At the r²SCAN level, hafnium-site strontium complexed with a vacancy on the oxygen sublattice in ferroelectric orthorhombic HfO2 shows a metastable transition level above valence band (+1/0) of 0.02 eV, a metastable transition level above valence band (-2/-3) of 4.82 eV and a metastable transition level above valence band (-3/-4) of 4.67 eV.